Computed values

L12 Fe3Ga, +1.5% biaxial strain in the (001) plane
functional: PBE
net moment: 1.73 μB/atom

CaF2-type CoSi2, +2% biaxial strain in the (001) plane, other dimensions held
functional: PBEsol
lowest optical phonon at the zone centre (negative if imaginary): 307.4 cm⁻¹

As3NiO9 in Cc, No. 9
functional: PBE+U
lattice constant a: 13.78 Å
lattice constant b: 6.722 Å
lattice constant c: 9.854 Å
β of the conventional cell: 127.6 °

NaO6SrTa2 in Cmmm, No. 65, +2% biaxial strain in the (001) plane, other dimensions held
functional: LDA
density of states within about 0.2 eV of the Fermi level: 0.169 states/eV per atom
energy relative to the unstrained cell: 9.539 meV/atom
mean in-plane stress, positive in tension: 6.547 GPa

AgBr3Cl3Cs2In in Cmcm, No. 63
functional: PET-OMAD-S (machine-learned potential)
volume: 30.5 Å³/atom

AgCuNi4Sn2 in P4/mmm, No. 123, -1% biaxial strain in the (100) plane
functional: PBE
lattice constant c: 6.291 Å
density: 9.536 g/cm³
mean distance to the nearest neighbour: 2.590 Å
shortest distance from Ni to its first shell of neighbours: 2.564 Å
longest distance from Ni to its first shell of neighbours: 3.322 Å
strain normal to the (100) plane: 0.925 %

Al2CaHfO6 in R32, No. 155
functional: r2SCAN
energy of formation: -3.41 eV/atom

Ca3GeS in Imma, No. 74, -1.5% uniaxial strain along [010]
functional: r2SCAN
volume: 28.2 Å³/atom

AlBi2FeO6 in R3, No. 146
functional: mBJ
remark: not the ground state
mean electron mass: 3.35 m_e

HfPtSi in F-43m, No. 216
functional: PBE
hole mass (harmonic mean over directions): 0.417 m_e
shear modulus (Hill average): 65.82 GPa
Young's modulus (Hill average): 174.1 GPa
elastic constant C11: 227.6 GPa
elastic constant C12: 130.7 GPa

ordered Si0.5Ge1.5N2O in P1, No. 1, -1.6% uniaxial strain along [010]
functional: PBE
volume: 13.6 Å³/atom

ordered Zn0.75Hg0.25S0.75Se0.25 in Pm, No. 6
functional: PBE
hole mass (harmonic mean over directions): 0.297 m_e

alpha′-CoFe, +1% biaxial strain in the (001) plane
functional: r²SCAN+rVV10
net moment: 2.41 μB/atom
experimental value: unstrained CoFe (CuZn type, Pm-3m): saturation moment per atom = 2.35 μB (0 K, ordered state)

Ba2O9SrTi2Zr in Cmmm, No. 65
functional: MACE-MPA-0 (machine-learned potential)
lowest optical phonon at the zone centre (negative if imaginary): -270.4 cm⁻¹

CrMoN2 in R-3m
functional: SevenNet-0 (machine-learned potential)
remark: not the ground state
bulk modulus: 200 GPa

L21 InMnNi2, -1.6% biaxial strain in the (001) plane
functional: optB86b-vdW
net moment: 1.05 μB/atom
experimental value: unstrained InMnNi2 (L21, Fm-3m): saturation moment per atom = 1.11 μB (spontaneous magnetisation at 4.2 or 5 K)

IrO2 in P42/mnm, -2% biaxial strain in the (110) plane
functional: r2SCAN
strain normal to the (110) plane: 1.167 %

ilmenite-type MnNiO3, +4.5% uniaxial strain along [1-100], other dimensions held
functional: PW91
remark: not the ground state; doubtful
mean electron mass: 2.33 m_e

Co3O4 in Fd-3m
functional: HSE03
net moment: 0.00 μB/atom

AlAs2Ga2N in P3m1, No. 156
functional: PBEsol
density: 4.906 g/cm³
mean distance to the nearest neighbour: 2.182 Å
lattice constant a: 3.746 Å
lattice constant c: 9.200 Å
mean distance from the N site to its 4 nearest neighbours: 2.134 Å

CdHg4S5 in P3m1
functional: Stillinger-Weber (force field)
bulk modulus: 67 GPa

ordered In0.5Ga0.5P0.5As0.5 in R3m, No. 160, on the lattice of InAlPAs
functional: PBEsol
theoretical smallest direct gap: 0.309 eV

FeMgO2 in P4/mmm, No. 123
functional: PET-OMat-S (machine-learned potential)
volume: 11.2 Å³/atom

Mn5S8 in C2/m
functional: PBE
density of states within about 0.4 eV of the Fermi level: 0.450 states/eV per atom
spin polarisation near the Fermi level: 8.60 %
largest spin moment on one atom: 3.603 μB